- pristine Mo(110) slab, band of the bend of CH bonded to two C and two Mo (mixed with the C-C stretch of CH bonded to two C and two Mo; the 6th highest in wavenumber of 7 such; 4 modes per cell) at the reacting site before the step C5H5* → C5H4* + H* (earlier: Cp is adsorbed alone), 1.1 nm² cell: r²SCAN+rVV10 (remark: such values missed their lab check in r2SCAN+rVV10) intensity-weighted band center in the harmonic approximation 899 1/cm
- zinc-blende GaP [F-43m], Hg on Ga's site, net spin 1 μB at charge 0 and 0 μB at charge -1: HISS (remark: such values missed their lab check) vertical emission energy for recombination of a conduction band electron with the defect in charge state 0 2.15 eV, E_abs for hole photoemission to the valence band from q = 0 (vertical) 0.39 eV
- amorphous In-Ga-Zn oxide (In:Ga:Zn = 1:1:4), H atom (neighbours Zn at 1.60 Å (which has 3 O), Zn at 1.89 Å (4 O); nearest O at 2.78 and 2.78 Å) at an O vacancy holding one H (charge 0; as H on metal; the missing O was bonded to 1 Ga and 2 Zn; nearest metals Zn at 1.7 Å, Ga at 1.8 Å, Zn at 2.1 Å, Zn at 3.1 Å and Zn at 3.2 Å): LAK on r²SCAN geometries (remark: a learned potential made the glass; it may ionize in a larger cell; this form is never the stable one in HSE06) Ns↑ − Ns↓ in the atom's PAW sphere 0.036 electrons
- SiH3SiHSiH3 adsorbed on Si-terminated Mo3Si(110) precovered with 5.9 I per nm², 1.35 nm² cell: rev-vdW-DF2 (remark: an adsorbate has partly split) shortest adsorbate-surface Si-Si bond length 2.33 Å, shortest Si–Mo bond length between adsorbate and surface 2.54 Å, shortest H–Si bond length between adsorbate and surface 1.81 Å, shortest H–Mo bond length between adsorbate and surface 1.82 Å, longest Si–H bond in the adsorbed species 1.67 Å, longest intra-adsorbate Si-Si bond length 2.82 Å
- a-In–Ga–Zn–O with cation ratio In:Ga:Zn = 2:3:1, O atom (bonded to 3 In; 2.80 Å from the defect) at interstitial H (charge -1; as H on metal; nearest metals Ga at 1.6 Å, In at 2.0 Å, Zn at 3.0 Å, Ga at 3.1 Å and In at 3.5 Å): r2SCAN meta-GGA (remark: such values missed their lab check; a learned potential made the glass; usually not the lowest form at this charge; includes a lasting rearrangement of the glass) ¹⁷O quadrupole coupling constant (C_Q) 4.36 MHz, quadrupolar asymmetry parameter ηQ 0.31
- AlN, yttrium substitutional on aluminum adjacent to a nitrogen interstitial, charge +2, spin 1/2, about C1 symmetry, nucleus: Y with 6 N at 2.11 to 3.10 Å, part of the defect, 2.35 Å from the atom with the most spin: HSE06 hybrid DFT local spin population from Voronoi analysis 0.008 electrons, Ns↑ − Ns↓ in the atom's PAW sphere -0.001 electrons, Nd↑ − Nd↓ in the atom's PAW sphere 0.007 electrons, Nf↑ − Nf↓ in the atom's PAW sphere 0.002 electrons
- amorphous oxide of Ga and Zn in the atomic ratio 1:5, Zn atom (bonded to 4 O at 1.90 to 2.08 Å), defect-free, quenched sample 4: LAK on r²SCAN geometries (remark: such values missed their lab check; a learned potential made the glass) ⁶⁷Zn quadrupolar coupling constant C_Q 24.3 MHz
- the aqueous cleavage of the Si-Si bond of Si(OH)3-SiH(SiH3)2 (a cluster model of silicon) by F⁻, 3 further explicit waters, etchant at 1 mol/L, associative path: PBE0-D3(BJ)/SMD//B3LYP-D4 (remark: this method missed its lab check; the change with temperature is unreliable) log10 of the pseudo-first-order Eyring rate constant per bond in s⁻¹ at 80 °C and 1 mol/L etchant 4.5
- interstitial O near the a-HfO2/a-InGa3Zn2O8 interface, 0.7 Å into the amorphous HfO2 from interface 1, bonded to 2 O at charge +2, bonded to 2 Hf + 2 Zn at charge -2: TASK (remark: one site in one model; the glass itself may hold the carrier; includes a wider rearrangement of the stack; not converged with the cell's size; the same calculation in HSE06 missed its lab check) ε(+1/0) − E_VBM, a-InGa3Zn2O8 0.59 eV, ε(0/-2) − E_VBM, a-InGa3Zn2O8 0.96 eV
- zircon-type O4SiZr, lanthanum substitutional on zirconium adjacent to an oxygen monovacancy, charge 0, spin 1/2, about Cs symmetry, nucleus: Si with 3 O at 1.61 to 1.62 Å, with the most spin: HSE06 hybrid DFT (remark: this charge is never the stable one; the isotropic part lacks core polarization) smallest-magnitude principal value of the ²⁹Si hyperfine tensor -481 MHz, median-magnitude eigenvalue of A(²⁹Si) -482 MHz, largest-magnitude principal component of A(²⁹Si) -610 MHz
- alpha-Al2O3 [R-3c], C on O's site, net spin 1 μB at charge +5 and 0 μB at charge +4, in a metastable form at charge +4: HISS (remark: it has rearranged away from the named sites; one charge is never the lowest (negative U); the same atoms are lower as another defect; an unsure charge correction; such barriers missed their lab check, and real ones can be far lower) classical barrier for hole capture at charge state +4 (configuration-coordinate diagram) 0.14 eV, Eb (Marcus), hole capture, q = +4 0.14 eV
- the reaction AlH(Me-amd)* → Al(Me-amd)* + H* on Al/Ru-terminated RuAl(110), Me-amd: N,N'-dimethylacetamidinate: optB88-vdW//rev-vdW-DF2 (remark: this method puts whole depositions too far uphill) reaction energy relative to isolated adsorbed species, without coadsorbate interactions 0.18 eV
- reaction SiI2OCH(CH2N(CH3)2)(CH3)* → SiIOCH(CH2N(CH3)2)(CH3)* + I* on Ni/Si-terminated NiSi(010) (axes b < a < c): harmonic transition-state theory on rev-vdW-DF2 (remark: this method missed its lab check on barriers; the surface itself rearranges; a lower minimum than the products' lies just after the saddle) log10 of the reverse reaction rate per site in s⁻¹ at unit coverages and 300 °C 7.1
- cubic BN (F-43m) with Cd on 1.56% of the B sites (1.3×10²¹ cm⁻³), periodic array of neutral dopants, at the undoped r2SCAN lattice, no spin-orbit coupling: TASK on r²SCAN geometries (remark: not checked against measurements) band velocity relative to the undoped band's, corrected for the dopant array's band folding, valence band, at the level one hole per dopant would reach 0.88, unfolded VB spectral weight retention at the one-hole-per-dopant level 73 %, share of the band on Cd in the valence band at the level that one hole per dopant would reach 2.6 %, valence-band character on the replaced host atom in the undoped crystal at the one-hole-per-dopant Fermi level 0.2 %
- amorphous In-Zn oxide (In:Zn = 1:5), Zn atom (bonded to 4 O; 2.90 Å from the defect) at interstitial H (charge +1; as a hydroxyl; nearest metals Zn at 2.2 Å, Zn at 2.4 Å, Zn at 2.6 Å, Zn at 2.7 Å and In at 2.8 Å): r2SCAN meta-GGA (remark: not checked against measurements; a learned potential made the glass; without the cell's charged background, about 0.2 eV higher per unit of positive charge; with the core hole its sign may differ) initial-state Zn 1s core-level binding energy shift relative to the Zn average in the defect-free film 0.13 eV, change in the atom's initial-state Zn 1s binding energy on introducing the defect -0.02 eV
- GaInO4Zn [P2/m], magnesium substitutional on zinc adjacent to a tungsten substitutional on indium, Ga and Zn ordered in rows, charge +1, spin 1, on the In site with 6 O at a mean 2.19 Å, about C1 symmetry, nucleus: Mg with 5 O at 1.96 to 2.21 Å, part of the defect, 3.57 Å from the atom with the most spin: r²SCAN on HSE06 geometries (remark: sensitive to the k-mesh) ²⁵Mg quadrupolar coupling constant CQ 3.81 MHz, local spin population from Voronoi analysis 0.001 electrons